Calculated properties

## SiO2 on Si(001) under 1.5% biaxial compression, Si atom (bonded to 4 O at 1.59 to 1.63 Å; 5.4 Å into the amorphous SiO2 from the interface) in a stack
hybrid DFT (HSE06) results
remark: one small model of the interface
ground-state IAO charge of Si: 1.86 e

## electron-attachment-induced NH2 loss from gas-phase ZrF3(NH2) giving ZrF3⁻
B2GP-PLYP-D3(BJ)//ωB97X-D3(BJ) results
remark: not checked against measurements
thermodynamic threshold (T = 0 K): 3.34 eV

## amorphous Ga-Zn oxide (Ga:Zn = 1:1), O atom (bonded to 2 Ga and 1 Zn; 3.27 Å from the defect) at an O vacancy (charge 0; the missing O was bonded to 2 Ga and 2 Zn; nearest metals Zn at 1.7 Å, Ga at 1.8 Å, Ga at 1.8 Å, Zn at 2.6 Å and Zn at 3.1 Å)
LAK on r²SCAN geometries results
remark: such values missed their lab check; a learned potential made the glass; the sign means little, as η is near 1
¹⁷O quadrupole coupling constant (C_Q): -4.41 MHz

## amorphous SiO2 surface with an OH density of 4.1 nm⁻², reaction O-[C3H9Si]* + MoO2Cl2 → O-MoO2Cl* + [C3H9Si]Cl at a full inhibitor layer of hexamethyldisilazane (bound by SiMe3(NHSiMe3) + H* → SiC3H9* + SiC3H11N; 2.8 per nm²), less one molecule per cell,, 1.45 nm² cell
r²SCAN+rVV10 results
remark: one patch of a glass that a learned potential made; the slab has a lower form
net Bader charge of the reacting O atom at the TS: -1.52 e
net Bader charge of the reacting Si atom at the TS: 2.87 e
net Bader charge of the reacting Mo atom at the TS: 2.60 e
net Bader charge of the reacting Cl atom at the TS: -0.63 e